orthorhombic zinc chromate (Cmcm) by r2SCAN => ΔH$_f$ -1.77 eV atom⁻¹
RbCeTe2 (R-3m) by r2SCAN+rVV10 => ΔH$_f$ -1.67 eV atom⁻¹